Computed values

formula & space group & system & theory & remark & result \\
\hline
trigonal Ag$_3$Al$_5$ & P3m1 & Zn substituting for Ag (site 2 of 6), x_Zn = 16.7% & LDA & - & near-Fermi-level density of states (DOS, window half-width ≈ 0.4 eV) 0.362 states/eV per atom \\
orthorhombic KSrNb$_2$O$_6$ & Cmmm & B substituting for O (site 2 of 2), substitution level 1/18 & PBEsol & - & near-Fermi-level density of states (DOS, window half-width ≈ 0.4 eV) 0.232 states/eV per atom \\
HfTaC2 & R-3m & W substituting for Ta, 1 in 7 & r²SCAN & - & near-Fermi-level density of states (DOS, window half-width ≈ 0.4 eV) 0.268 states/eV per atom \\
Rh3In3Ga & R-3m & Ag substituting for In, 16.7% Ag & HSEsol & - & near-Fermi-level density of states (DOS, window half-width ≈ 0.4 eV) 0.330 states/eV per atom \\
tetragonal La$_2$MnAuN & P4/mmm & neutral La-site vacancy, periodic cell with 30 atoms & r²SCAN & - & near-Fermi-level density of states (DOS, window half-width ≈ 0.4 eV) 0.591 states/eV per atom; DOS spin polarization near E$_F$ -2.52 %; net magnetic moment of the simulation cell (spin only) 21.85 μ_B; largest on-site spin moment 3.464 μ_B \\
tetragonal Hf$_2$Ge & I4/mcm & - & r²SCAN+rVV10 & - & near-Fermi-level density of states (DOS, window half-width ≈ 0.4 eV) 0.380 states/eV per atom \\
TiRh2Al & I4/mmm & neutral Ti vacancy, 32-atom cell & r²SCAN+SOC & - & near-Fermi-level density of states (DOS, window half-width ≈ 0.4 eV) 0.386 states/eV per atom \\
tetragonal LaScPd$_6$ & P4/mmm & neutral Sc antisite on the La site, periodic cell with 32 atoms & HSE06 & - & near-Fermi-level density of states (DOS, window half-width ≈ 0.4 eV) 0.249 states/eV per atom \\
orthorhombic Au$_8$Ag$_3$In$_2$ & Cmmm & Ge substituting for In, substitution level 1/4 & HSE06 & - & near-Fermi-level density of states (DOS, window half-width ≈ 0.4 eV) 0.263 states/eV per atom \\
tetragonal Y$_2$ScGa$_9$ & P4/mmm & - & HISS & - & near-Fermi-level density of states (DOS, window half-width ≈ 0.4 eV) 0.319 states/eV per atom \\
AgBrCl & - & neutral Ag-site vacancy in a sheet, periodic cell with 36 atoms & r²SCAN+SOC & - & near-Fermi-level density of states (DOS, window half-width ≈ 0.4 eV) 0.695 states/eV per atom \\
Sb3Te2Se2 & C2/m & S substituting for Te, 12.5% S & r²SCAN & doubtful: the cells may differ in a second way, such as a distortion that only some of them made, so their differences needn't come from the stated change & near-Fermi-level density of states (DOS, window half-width ≈ 0.4 eV) 0.318 states/eV per atom \\